Formula & Symmetry & Case & Functional & Remark & Result \\
\hline
β-Si3N4(0001) with surface group densities of 6.0 nm⁻² (OH) and 6.0 nm⁻² (NH) & - & reaction O-[C3H9Si]* + MoO2Cl2 → O-MoOCl2(O[C3H9Si])* at a full inhibitor layer of (dimethylamino)trimethylsilane (bound by SiMe3(NMe2) + H* → SiC3H9* + C2H7N; 2.0 per nm²), less one molecule per cell,, 1.50 nm² of surface per supercell & rev-vdW-DF2//r2SCAN+rVV10 & not checked against measurements; an unconfirmed saddle; the slab has a lower form & E_TS − E(separated reactants) 1.97 eV; activation barrier from the adsorbed state 2.50 eV \\
the reaction CCCC* → CCC* + C* on Si-terminated tetragonal MoSi2(112) & - & - & optB88-vdW//rev-vdW-DF2 & not checked against measurements; the surface itself rearranges & ΔE of reaction with adsorbates at infinite separation 0.28 eV \\
Cu & Fm-3m & interstitial F & DFT-PBEsol & not checked against measurements & ΔE_f relative to the most stable F site 0.98 eV \\
reaction Ru(C6H6)(chd)* + O* → Ru(cyclo[CH2CHCHCHCHCH])(C6H6)* + OH* on Ru(10-15) & - & chd: 1,3-cyclohexadiene & harmonic transition-state theory on optB88-vdW//rev-vdW-DF2 & the same calculation in rev-vdW-DF2 missed its lab check on barriers & log10 of the forward rate coefficient in s⁻¹ per surface site at 200 °C, for unit coverages of the reactants -5.9; log10 of the forward rate coefficient in s⁻¹ per surface site at 300 °C, for unit coverages of the reactants -2.6; log10 of the forward rate coefficient in s⁻¹ per surface site at 400 °C, for unit coverages of the reactants -0.2; log10 of the reverse reaction rate per site in s⁻¹ at unit coverages and 300 °C -17.7 \\
an O vacancy near the interface of amorphous HfO2 on amorphous InGaZn4O7 & - & 0.6 Å into the amorphous InGaZn4O7 from interface 1 & HISS & one site in one model; one charge is only metastable; the glass itself may hold the carrier; a nearby site is lower; a lower state of another sort isn't counted; includes a wider rearrangement of the stack; a lower structure may be missing; the same calculation in HSE06 missed its lab check & E(+2/+1) − E_V, with E_V of amorphous InGaZn4O7 4.17 eV; E(+2/0) − E_V, with E_V of amorphous InGaZn4O7 3.66 eV \\
bare Al(100) & - & recoil ejection of Al from the surface, kick along the outward normal to the Al atom, which has 8 Al-Al bonds to the surface and is outermost, 1.27 nm² cell at 0 K, one trajectory after a recoil of 4.473 eV & r2SCAN molecular dynamics & - & aluminum height increase Δh at 9.34 fs 0.52 angstrom; aluminum height increase Δh at 19.43 fs 1.06 angstrom; aluminum height increase Δh at 28.42 fs 1.51 angstrom; aluminum height increase Δh at 40.16 fs 2.04 angstrom; aluminum height increase Δh at 53.35 fs 2.58 angstrom; aluminum height increase Δh at 65.9 fs 3.02 angstrom \\
layered hexagonal phase of GaN with a lutetium cation fraction of 25%, constrained to stay flat & - & fully relaxed, single Ga36Lu12N48 SQS & DFT-r2SCAN & not checked against measurements & total energy relative to the wurtzite structure 306.7 meV per formula unit \\
amorphous SiO2 of ordinary density, built by bond switching & - & reaction Si-O + H2O → Si-OH + H-O of one molecule with one Si-O bond, at one 1.63 Å bond picked for a low transition state, with the attacked Si bonded to 4 O, and the leaving O to 2 Si at an angle of 130° to the bond & rev-vdW-DF2 on r2SCAN+rVV10 geometries & not checked against measurements; the glass is a bond-switching model & energy of the molecular precursor state relative to the gas-phase molecule plus the empty glass -0.18 eV \\